* trigonal ordered In0.5Sc0.5N (P-3m1): DFT-PBEsol volume 13.9 Å³ per atom
* Nb2InSn3 (Fdd2): DFT-HSE06 volume 22.6 Å³ per atom
* monoclinic Ge4 Ni1 Pd5 (Pm), uniaxial strain ε = +1.5% along [100]: MACE-MPA-0 (machine-learned potential) volume 15.9 Å³ per atom
* orthorhombic Fe1 Ge4 La2 (Amm2): PET-OMat-S (machine-learned potential) volume 22.0 Å³ per atom